Simulation summary

Q: What does r2SCAN+rVV10 give for bis(diethylamino)silane adsorbed on a full inhibitor layer of aniline (bound by aniline → C6H6N* + ½ H2; 2.0 per nm²), less one molecule per cell, on bare W(110) surface (slab cell with a surface area of 1.48 nm²)?
A: The shortest hydrogen–tungsten distance, from the molecule to the surface is 1.81 angstrom, the shortest silicon–tungsten distance, from the molecule to the surface is 2.52 angstrom, the height of the precursor's Si relative to the undisturbed layer's topmost non-H atom is -0.4 angstrom and the Q_Bader(adsorbate) is -0.72 e.